Calculated properties

non-crystalline In-Ga oxide of metal composition In:Ga = 1:5, O atom (bonded to 1 In and 2 Ga; 3.79 Å from the defect) at an O vacancy holding two H (charge +2; as one H on metal and a hydroxyl; the missing O was bonded to 1 In and 2 Ga; nearest metals Ga at 1.8 Å, Ga at 1.9 Å, In at 2.5 Å, Ga at 3.2 Å and Ga at 3.6 Å) by LAK on r2SCAN geometries (remark: such values missed their lab check; a learned potential made the glass) => electric quadrupole coupling constant C_Q of the O-17 nucleus 4.58 MHz
amorphous 4:1:1 indium-gallium-zinc oxide, O atom (bonded to 3 In; 2.70 Å from the defect) at an O vacancy holding two H (charge 0; as two H on metals; the missing O was bonded to 3 In; nearest metals In at 2.1 Å, In at 2.2 Å, In at 2.2 Å, In at 3.0 Å and In at 3.4 Å) by HSE06 on r2SCAN geometries (remark: such values missed their lab check; a learned potential made the glass) => electric quadrupole coupling constant C_Q of the O-17 nucleus 4.49 MHz
amorphous Ga-Zn oxide (Ga:Zn = 5:1), O atom (bonded to 2 Ga and 1 Zn; 2.97 Å from the defect) at interstitial H (charge -1; as a hydroxyl; nearest metals Ga at 2.4 Å, Ga at 2.5 Å, Ga at 2.6 Å, Ga at 2.6 Å and Ga at 2.9 Å) by r2SCAN (remark: such values missed their lab check; a learned potential made the glass; metals trap two of the electrons; includes a lasting rearrangement of the glass) => electric quadrupole coupling constant C_Q of the O-17 nucleus 5.53 MHz, quadrupolar asymmetry 0.66
amorphous 3:2:1 indium-gallium-zinc oxide, O atom (bonded to 2 In, 1 Ga and 1 Zn at 1.90 to 2.21 Å), quenched structure 3, no defects by r2SCAN (remark: such values missed their lab check; a learned potential made the glass) => electric quadrupole coupling constant C_Q of the O-17 nucleus 2.67 MHz, quadrupolar asymmetry 0.57
non-crystalline Ga-Zn oxide of metal composition Ga:Zn = 1:2, O atom (bonded to 1 Ga and 3 Zn; 2.63 Å from the defect) at interstitial H (charge -1; as H on metal; nearest metals Zn at 1.7 Å, Zn at 1.7 Å, Zn at 2.6 Å, Ga at 2.7 Å and Zn at 2.7 Å) by LAK on r2SCAN geometries (remark: such values missed their lab check; a learned potential made the glass; usually not the lowest form at this charge; the sign means little, as η is near 1) => electric quadrupole coupling constant C_Q of the O-17 nucleus -1.93 MHz
amorphous In2O3, O atom (of a hydroxyl; neighbours In at 2.11 Å (which has 6 O), In at 2.20 Å (6 O), In at 2.33 Å (6 O); H at 0.974 Å; 0.97 Å from the defect) at interstitial H (charge +1; as a hydroxyl; nearest metals In at 2.5 Å, In at 2.6 Å, In at 2.6 Å, In at 3.0 Å and In at 3.4 Å) by HSE06 on r2SCAN geometries (remark: such values missed their lab check; a learned potential made the glass) => electric quadrupole coupling constant C_Q of the O-17 nucleus -5.73 MHz, quadrupolar asymmetry 0.39
non-crystalline In-Zn oxide of metal composition In:Zn = 5:1, O atom (bonded to 3 In and 1 Zn; 2.59 Å from the defect) at an O vacancy holding two H (charge 0; as two H on metals; the missing O was bonded to 2 In and 1 Zn; nearest metals Zn at 2.0 Å, In at 2.2 Å, In at 2.5 Å, Zn at 2.7 Å and In at 3.5 Å) by HSE06 on r2SCAN geometries (remark: such values missed their lab check; a learned potential made the glass; includes a lasting rearrangement of the glass; the sign means little, as η is near 1) => electric quadrupole coupling constant C_Q of the O-17 nucleus -0.80 MHz
amorphous In-Ga oxide (In:Ga = 1:2), O atom (bonded to 1 In and 3 Ga at 1.90 to 2.19 Å), defect-free, quenched sample 7 by HSE06 on r2SCAN geometries (remark: such values missed their lab check; a learned potential made the glass; the sign means little, as η is near 1) => electric quadrupole coupling constant C_Q of the O-17 nucleus 2.90 MHz